Simulation summary

According to r2SCAN+U, Ca2VO3 [P-3m1] has a maximum local magnetic moment of 2.22 Bohr magnetons, a volume magnetization μ0M of 0.00 T and an energetic preference for ferromagnetism over the lowest-lying alternative ordering of -101 meV per magnetic atom.
According to DFT-r2SCAN, ZnMn2S4 [Fd-3m] has a maximum local magnetic moment of 3.83 Bohr magnetons, a volume magnetization μ0M of 0.72 T, an abs((N_↑ − N_↓)/(N_↑ + N_↓)) at EF of 100 % and an energetic preference for ferromagnetism over the lowest-lying alternative ordering of 9 meV per magnetic atom.
According to DFT-r2SCAN, Sc₅Te₄ [I4/m] (remark: the magnetic order is undecided) has a maximum local magnetic moment of 0.63 Bohr magnetons, a volume magnetization μ0M of 0.20 T, an abs((N_↑ − N_↓)/(N_↑ + N_↓)) at EF of 31 % and an energetic preference for ferromagnetism over the lowest-lying alternative ordering of 2 meV per magnetic atom.
At the DFT-r2SCAN level, La₂CoSi [R3m] shows a maximum local magnetic moment of 0.80 Bohr magnetons, a volume magnetization μ0M of 0.00 T, an abs((N_↑ − N_↓)/(N_↑ + N_↓)) at EF of 0.00 % and an energetic preference for ferromagnetism over the lowest-lying alternative ordering of -6 meV per magnetic atom.